Formula  Space group  Theory  Remark  Hole conductivity effective mass (directional harmonic mean) [m_e]
BaZrHf2O7  C2  mBJ  doubtful  2.683